| compound | space group | theory | remark | energy of mixing from Sn3Si2Ge and Pb3Si2Ge in the Imm2 structure [meV/atom] |
|---|---|---|---|---|
| Sn3Pb3Si4Ge2 | Cm | SCAN | doubtful: it includes the strain energy of another functional's geometry | 8.828 |